At the r²SCAN+rVV10 level, NH adsorbed on the α-cristobalite SiO2 (101) surface with 2.4 OSiMe3 nm⁻² and 2.4 OH nm⁻² (coverage 0.61 per nm², intact) (remark: one of several forms of this termination; at best metastable, as a reacted form is lower in r2SCAN+rVV10) shows a shortest hydrogen bond (O-H···N, from the surface's H to the acceptor) of 1.80 Å and a largest change in N-H bond length on adsorption of -0.005 Å.